{"formula": "clean Si(001)-(2×1) surface", "case": "band of the symmetric Ge-H stretch of GeH3 bonded to Si (one mode per cell) at the reacting site after the step GeH4(g) → GeH3* + H* (at the two atoms of one dimer (bare Si and bare Si)), cell area 2.4 nm²", "xc": "r2SCAN+rVV10", "remark": "not checked against measurements; this method's intensities are noisy on Si and Ge, and weak ones by twofold or more; the product may have lower forms", "IR intensity per cell from the dynamic dipole normal to the surface [km/mol]": 16}
{"formula": "bare β-Si3N4(0001)", "case": "band of the rock of CH3 bonded to N (mixed with the rock of CH3 bonded to C; the 3rd highest in wavenumber of 3 such; 3 modes per cell) at the reacting site after the step Hf(NEtMe)4 → Hf(NEtMe)3* + NEtMe*, 1.5 nm² cell", "xc": "r2SCAN+rVV10", "remark": "not checked against measurements; the product may have lower forms", "IR intensity per cell from the dynamic dipole normal to the surface [km/mol]": 2.2}